DFT results

## α-quartz SiO2(0001) with 9.7 OH per nm², all in geminal Si(OH)2 pairs, etch step (*O)2SiF2 + HF(g) + HF(g) → (*O)SiF3 + *OH + HF(g) (HF breaking the Si-O back bond, with a second HF as the proton's relay), 1.44 nm² surface cell
r²SCAN+rVV10 results
remark: this method missed its lab check on barriers; a higher saddle may lie on the way; the saddle covers only a later part of the step
activation energy from the adsorbed state: 1.37 eV
TS energy relative to separated reactants: 0.17 eV

## the reaction Ti(N(CH3)2)2(NH)Cl* → Ti(N(CH3)2)2(NH)* + Cl* on N/Ti-terminated TiN(100)
RPBE//rev-vdW-DF2 results
remark: this method puts whole depositions too far uphill
ΔEr (each adsorbed species calculated separately): 0.43 eV

## monoclinic HfO2, Au atom occupying a Hf lattice site, charge -3, atom: Hf with 7 O at 1.96 to 2.37 Å and 1 Au at 2.81 Å, 2.8 Å from the defect
r²SCAN results
ground-state partial charge on hafnium from Bader analysis: 2.60 e
Hf Bader charge variation ΔQ with respect to the perfect lattice: -0.05 e

## C(CH2CH3)CH2CH2CH2CH ring adsorbed on Al/Co-terminated CoAl(110)
rev-vdW-DF2 results
nearest-neighbour C_ads–Co_surf distance: 2.07 Å
nearest-neighbour C_ads–Al_surf distance: 2.38 Å
nearest-neighbour H_ads–Co_surf distance: 1.75 Å
largest C-C bond length inside the adsorbate: 1.56 Å
intramolecular C–H bond length of the adsorbed species: 1.17 Å

## gas-phase dissociative ionization e⁻ + LuMe → Lu⁺ + CH3 + 2 e⁻
PBE0-D3(BJ)//ωB97X-D3(BJ) results
remark: not checked against measurements
thermochemical onset at 0 K: 8.64 eV

## anion dissociation (SnClI3⁻ → SnClI2⁻ + I, gas phase)
ωB97M-V//ωB97X-D3(BJ) results
remark: not checked against measurements
D(0 K): 1.00 eV

## Pt(111) with its terrace covered by 3.7 Cl per nm², etch step *PtCl + *Cl → PtCl2(g) (the Pt is an adatom, and takes Cl from the terrace), 1.07 nm² surface cell
r²SCAN+rVV10 results
remark: its electronic state is in doubt; the saddle may be that of another motion
Bader atomic charge of the reacting chlorine atom in the transition-state structure: -0.37 e

## tetragonal SrTiO3 [I4/mcm], Mg on Ti's site, charge -1, spin 1/2, about C1 symmetry, nucleus: O with 2 Ti at 1.98 to 2.11 Å and 3 Sr at 2.68 to 2.79 Å, 2.38 Å from the atom with the most spin
DD-PBE0 on HSE06 geometries results
remark: this charge is never the stable one; some of the distortion may be the host's own
isotropic ¹⁷O HFCC: -37.8 MHz
A_dip(¹⁷O) (A∥ = A_iso + 2A_dip): -66.8 MHz
eQV_zz/h at the ¹⁷O nucleus: -7.20 MHz
Voronoi atomic spin population ρ: 0.424 electrons

## cubic diamond (C), Te substitutional
r²SCAN with HSE06 band edges results
remark: an unsure finite-size correction; the host's gap may be too narrow
(+/2+) level relative to the valence band maximum: 3.11 eV
(+/2+) level's depth below the conduction band minimum: 2.19 eV

## a-InGaZnO (In:Ga:Zn = 1:2:1), In atom (bonded to 6 O; 3.78 Å from the defect) at interstitial H (charge -1; as a hydroxyl; nearest metals Ga at 2.3 Å, In at 2.4 Å, Ga at 2.6 Å, Zn at 2.6 Å and In at 2.6 Å)
r²SCAN results
remark: such values missed their lab check, which had only other elements; a learned potential made the glass; metals trap two of the electrons, and in HSE06 such forms are almost never as stable as charge +1; includes a lasting rearrangement of the glass
indium-115 quadrupolar coupling C_Q: 252 MHz
EFG asymmetry parameter η: 0.75

## adatom of H on free-standing monolayer MoS2 (2H) under 4% biaxial tension
rev-vdW-DF2 results
remark: depends on the cell's size; not checked against measurements
zero-charge defect formation energy, H2 gas reservoir: 1.27 eV

## gaseous RuMe(CO), name: carbonyl(methyl)ruthenium
binary-encounter-Bethe (BEB) theory on Hartree-Fock orbitals with an ωB97M-V threshold results
remark: not checked against measurements; Hartree-Fock's electronic state may differ from DFT's
total EI cross section (8 eV): 0.0413 Å²
total EI cross section (10 eV): 0.332 Å²
total EI cross section (12 eV): 1.14 Å²
total EI cross section (15 eV): 2.49 Å²
total EI cross section (20 eV): 4.97 Å²
total EI cross section (30 eV): 8.49 Å²